Simulation summary

r2SCAN predicts that the recoil ejection of MgCl from the surface of MgO(100) with each replaced O exchanged for 2 Cl, 5.7 per nm², starting from the bare surface (MgCl incl. shared ligands, outward surface-normal kick, 5 Mg-Cl, 1 Cl-Mg surface bonds, Mg 1.42 Å below the top atom, 1.41 nm² cell, 0 K) has a mean magnesium-chlorine bond length to the surface before the kick of 2.60 Å, a d(Cl–Mg) for the bond to the surface before the kick of 2.41 Å, a length of the group's internal Mg-Cl bond before the kick of 2.42 Å, a Q<sub>Bader</sub>(group) before recoil of 0.87 e, a net Bader charge of the kicked magnesium atom prior to recoil of 1.70 e and a pre-recoil average Bader net charge of the chlorine atoms bonded to it of -0.86 e.